Calculated properties

Formula  Space group  Method  Formation enthalpy [eV atom⁻¹]
monoclinic AgF<sub>4</sub>Zn  #14  r2SCAN meta-GGA  -1.93